## HfLi₂ [P6/mmm]
HSE06 hybrid DFT results
calculated energy band gap: 0.00 eV

## CeTeCl [P4/nmm]
r2SCAN meta-GGA results
mean density of states in a window of roughly ±0.2 eV centred on EF: 1.792 states/eV per atom
spin polarisation near the Fermi level: 100 %
maximum site-projected spin moment: 1.006 μ_B

## Hf₄AuZn [Cmmm]
HISS results
mean density of states in a window of roughly ±0.2 eV centred on EF: 0.415 states/eV per atom

## AgSnSb [F4̄3m], +0.75% uniaxial strain along [001]
PBEsol+D3(BJ) results
energy difference ΔE with respect to the unstrained lattice: 0.115 meV per atom
σ (uniaxial, tension positive): 0.257 GPa

## HgMnPd [P4/nmm]
SevenNet-l3i5 (machine-learned potential) results
remark: not the ground state; doubtful: it relaxed to a cell whose proportions differ from the given one's by over 8%
formation energy from the elements: -0.15 eV atom⁻¹

## LiZrRhPb [F-43m]
BLYP results
Voigt–Reuss–Hill shear modulus: 39.24 GPa
isotropic Young's modulus in the Voigt–Reuss–Hill (VRH) scheme: 104.0 GPa
elastic constant C11: 132.5 GPa
elastic constant C12: 82.43 GPa
elastic constant C44: 53.01 GPa

## AlTe [R3m]
r2SCAN+D3(BJ) results
remark: without LO-TO splitting
top zone-centre optical mode: 441 cm⁻¹

## YTi₂N₃ [I4/mmm], at 3 GPa
r2SCAN meta-GGA results
volumetric strain: -1.324 %

## FeNiPd₇ [Fmm2]
EAM (force field) results
Voigt–Reuss–Hill shear modulus: 53.36 GPa
isotropic Young's modulus in the Voigt–Reuss–Hill (VRH) scheme: 146.3 GPa
highest phonon frequency at q = 0 for the cell used in the calculation: 215.0 cm⁻¹
enthalpy of mixing ΔH_mix from the Fmmm end members Fe₂Pd₇ and Ni₂Pd₇: -1.402 meV per atom
Poisson's ratio (Hill): 0.371
longitudinal acoustic velocity (polycrystalline average): 4.812 km s⁻¹

## Cu₂Ga₂SeS₃ [C2]
MS-B86bl results
formation energy from the elements: -0.46 eV atom⁻¹

## L12 MnPt3 [Pm-3m], -1.6% biaxial strain in the (110) plane
WC results
magnetic moment per atom: 1.06 Bohr magnetons per atom
experimental value: unstrained MnPt3 (Cu3Au type, Pm-3m): saturation moment per atom = 1.03 μB (77 K)

## Zr₃Te [P4/mmm]
MACE-MPA-0 (machine-learned potential) results
remark: doubtful: the cell is unstable against strain in DFT
elastic constant C11: 92.23 GPa
elastic constant C12: 125.7 GPa
elastic constant C13: 42.35 GPa
elastic constant C33: 184.2 GPa
elastic constant C44: -19.75 GPa